DFT results

| Formula | Space group | System | Method | Remark | Result |
|---|---|---|---|---|---|
| surface reaction BN(C(CH3)(NCH3))(CH3)(ads) → Me-amd(ads) + B(ads) on Ru(10-15) | - | Me-amd: N,N'-dimethylacetamidinate | RPBE//rev-vdW-DF2 | - | activation barrier from the adsorbed reactant 0.88 eV |
| isolated neutral Ne–Au atom pair | - | lowest state found, referenced to the free atoms | scalar-relativistic ωB97M-V | not checked against measurements | interaction energy (1.2 Å apart) 38.09 eV; interaction energy (1.3 Å apart) 24.19 eV; interaction energy (1.4 Å apart) 15.45 eV; interaction energy (1.5 Å apart) 9.963 eV; interaction energy (1.6 Å apart) 6.511 eV; interaction energy (1.8 Å apart) 2.913 eV |
| wet-chemical oxidation of the Si-H bond in SiH3-H with an aqueous H2O2 solution | - | single-step oxidation in 1 M etchant, 3 extra water molecules treated explicitly | LC-ωPBE-D3(BJ)/SMD//B3LYP-D4 | this method missed its lab check | Gibbs energy of the reactant complex relative to the separated reactants (25 °C) 24.6 kJ/mol; Gibbs energy of the transition state relative to the separated reactants (Si-O forms, H-O forms, Si-H breaks and O-O breaks, 25 °C) 159.8 kJ/mol; Gibbs energy of the product complex relative to the separated reactants (25 °C) -401.7 kJ/mol |
| B2 MgAu | Pm-3m | r2SCAN structure | HSE06 + Boltzmann transport with a constant mean free path | the same calculation in r2SCAN missed its lab check | ordinary weak-field Hall coefficient at 295 K (negative if electron-like) -0.247 ×10⁻¹⁰ m³/C |
| clean c-TaN(100) with a distorted structure | - | surface Ta atom (bonded to 5 N, and to Cl of the adsorbate; 0.7 Å below the adsorbate-free surface's top heavy atom; one of 2 alike) beside intact adsorbed MoO2Cl2, θ = 0.65 nm⁻² | RPBE ΔSCF on r2SCAN+rVV10 geometries | its lab check passed, but had no case like this; the thin slab distorts; the surface is metastable, as it has a lower form; the slab is probably too thin, so it may be 0.4 eV off | core-level Ta 4f7/2 binding-energy shift (relative to the substrate's own line) 0.05 eV |
| amorphous In-Ga mixed oxide with a molar In-to-Ga ratio of 2:1 | - | O atom (bonded to 2 In and 2 Ga; 3.68 Å from the defect) at an O vacancy holding two H (charge +2; as one H on metal and a hydroxyl; the missing O was bonded to 3 In and 1 Ga; nearest metals In at 2.1 Å, Ga at 2.1 Å, In at 2.4 Å, In at 2.6 Å and In at 3.3 Å) | r2SCAN meta-GGA | such values missed their lab check; a learned potential made the glass | quadrupole coupling C_Q of ¹⁷O 3.32 MHz; field-gradient asymmetry η 0.80 |
| Ga2O3 in the amorphous state | - | O atom (bonded to 4 Ga at 1.84 to 2.25 Å), quenched sample no. 2, free of defects | LAK on r2SCAN geometries | such values missed their lab check; a learned potential made the glass | quadrupole coupling C_Q of ¹⁷O 4.18 MHz |
| CH* → C* + H* on Cu(111) | - | - | rev-vdW-DF2 | not checked against measurements | reaction energy (each species adsorbed separately) 1.25 eV |
| gas-phase reaction CoCl2(NH2Me) → CoCl2 + MeNH2 | - | - | r2SCAN-D4//PBE0-D3(BJ) | this method missed its lab check | bond dissociation enthalpy at 298 K 117.6 kJ/mol |
| gas-phase reaction TiF2Cl2 → TiFCl2 + F | - | - | a collision-limit estimate on ωB97M-V//PBE0-D3(BJ) | not checked against measurements | log10 of an upper bound on the high-pressure rate constant in s⁻¹ (200 °C) -39.5; log10 of an upper bound on the high-pressure rate constant in s⁻¹ (300 °C) -29.6; log10 of an upper bound on the high-pressure rate constant in s⁻¹ (400 °C) -22.6 |
| an intermediate of the gas-phase insertion SiHCl3 + SiH2 → SiH3SiCl3 | - | singlet, with both the old and the new bonds | ωB97X-D3(BJ) | - | Si-H distance (bond that the reaction breaks) 1.91 Å; Si-H Mayer bond order (bond that the reaction breaks) 0.26; Si-Si distance (bond that the reaction forms) 2.37 Å; Si-Si Mayer bond order (bond that the reaction forms) 0.69; Si-H distance (bond that the reaction forms) 1.55 Å; Si-H Mayer bond order (bond that the reaction forms) 0.68 |
| H at the Σ17 (530)[001] symmetric tilt grain boundary in bcc Mo | - | interstitial, 3.46 solute atoms per nm² | PBEsol + Landauer transport | the same calculation in r2SCAN missed its lab check on pure metals' clean boundaries; the solute changed the boundary's structure; may not be converged | specific resistance added to the clean boundary's -0.014 fΩ m²; specific resistance 0.797 fΩ m²; mean electron reflection probability 49.6 %; Landauer conductance per area 0.6229 ×10¹⁵ S/m² |